{"formula": "a single Ag adatom on Cu(110) under 1.5% of biaxial compression", "xc": "transition-state theory on PBEsol with r2SCAN+rVV10's prefactor", "remark": "not checked against measurements", "hopping rate per path in the second easiest direction at 25 °C [s⁻¹]": 1.4e-05, "hopping rate per path in the second easiest direction at 100 °C [s⁻¹]": 0.042, "hopping rate per path in the second easiest direction at 250 °C [s⁻¹]": 390, "hopping rate per path in the second easiest direction at 400 °C [s⁻¹]": 62000}
{"formula": "a single Ti adatom on W(211)", "xc": "transition-state theory on PBEsol", "remark": "the same calculation in r2SCAN+rVV10 missed its lab check on barriers", "hopping rate per path in the second easiest direction at 25 °C [s⁻¹]": 4.4e-31, "hopping rate per path in the second easiest direction at 100 °C [s⁻¹]": 2.1e-22, "hopping rate per path in the second easiest direction at 250 °C [s⁻¹]": 1.7e-12, "hopping rate per path in the second easiest direction at 400 °C [s⁻¹]": 5.2e-07}
{"formula": "Hf/Ru(101̄0) (single adatom)", "xc": "transition-state theory on r2SCAN+rVV10 with PBEsol's prefactor", "remark": "this method missed its lab check on barriers; the slab's magnetism may be an artefact", "hopping rate per path in the second easiest direction at 25 °C [s⁻¹]": 2.7e-12, "hopping rate per path in the second easiest direction at 100 °C [s⁻¹]": 1.5e-07, "hopping rate per path in the second easiest direction at 250 °C [s⁻¹]": 0.039, "hopping rate per path in the second easiest direction at 400 °C [s⁻¹]": 38}
{"formula": "single S adatom on uncoated InAs(110)", "xc": "transition-state theory on HSE06//r2SCAN+rVV10 with r2SCAN+rVV10's prefactor", "remark": "the same calculation in r2SCAN+rVV10 missed its lab check on barriers", "hopping rate per path in the second easiest direction at 25 °C [s⁻¹]": 5.5e-11, "hopping rate per path in the second easiest direction at 100 °C [s⁻¹]": 2.3e-06, "hopping rate per path in the second easiest direction at 250 °C [s⁻¹]": 0.45, "hopping rate per path in the second easiest direction at 400 °C [s⁻¹]": 380}
{"formula": "C/Al(110) (single adatom)", "xc": "transition-state theory on PBEsol", "remark": "the same calculation in r2SCAN+rVV10 missed its lab check on barriers; the prefactor is assumed, and may be tenfold off", "hopping rate per path in the second easiest direction at 25 °C [s⁻¹]": 3.0, "hopping rate per path in the second easiest direction at 100 °C [s⁻¹]": 1100, "hopping rate per path in the second easiest direction at 250 °C [s⁻¹]": 1e+06, "hopping rate per path in the second easiest direction at 400 °C [s⁻¹]": 4.9e+07}
{"formula": "one In adatom on the clean monoclinic ZrO₂(1̄11) surface", "xc": "transition-state theory on HSE06//r2SCAN+rVV10 with r2SCAN+rVV10's prefactor", "remark": "the same calculation in r2SCAN+rVV10 missed its lab check on barriers", "hopping rate per path in the second easiest direction at 25 °C [s⁻¹]": 1.9e+07, "hopping rate per path in the second easiest direction at 100 °C [s⁻¹]": 2.2e+08, "hopping rate per path in the second easiest direction at 250 °C [s⁻¹]": 3.6e+09, "hopping rate per path in the second easiest direction at 400 °C [s⁻¹]": 1.7e+10}
{"formula": "a single N adatom on bare NiSi(010), in the setting Pnma, whose b is the shortest axis", "xc": "transition-state theory on RPBE with r2SCAN+rVV10's prefactor", "remark": "the same calculation in r2SCAN+rVV10 missed its lab check on barriers; probably depends on the cell's size; the thin slab distorts; the surface is metastable, as it has a lower form", "hopping rate per path in the second easiest direction at 25 °C [s⁻¹]": 1.4e-17, "hopping rate per path in the second easiest direction at 100 °C [s⁻¹]": 1.5e-11, "hopping rate per path in the second easiest direction at 250 °C [s⁻¹]": 0.00011, "hopping rate per path in the second easiest direction at 400 °C [s⁻¹]": 0.72}
{"formula": "Zr adatom on adsorbate-free, siloxane-terminated α-quartz SiO₂(0001), single-adatom limit", "xc": "transition-state theory on PBEsol with r2SCAN+rVV10's prefactor", "remark": "the same calculation in r2SCAN+rVV10 missed its lab check on barriers", "hopping rate per path in the second easiest direction at 25 °C [s⁻¹]": 9.2e+08, "hopping rate per path in the second easiest direction at 100 °C [s⁻¹]": 4.7e+09, "hopping rate per path in the second easiest direction at 250 °C [s⁻¹]": 3e+10, "hopping rate per path in the second easiest direction at 400 °C [s⁻¹]": 8.3e+10}
{"formula": "a single F adatom on Mo(211)", "xc": "transition-state theory on RPBE with r2SCAN+rVV10's prefactor", "remark": "the same calculation in r2SCAN+rVV10 missed its lab check on barriers", "hopping rate per path in the second easiest direction at 25 °C [s⁻¹]": 1.2e-06, "hopping rate per path in the second easiest direction at 100 °C [s⁻¹]": 0.0075, "hopping rate per path in the second easiest direction at 250 °C [s⁻¹]": 150, "hopping rate per path in the second easiest direction at 400 °C [s⁻¹]": 38000}